First-principles data

lanthanum orthoarsenate (I4₁/a, No. 88) | r²SCAN | CBM effective mass 0.66 m_e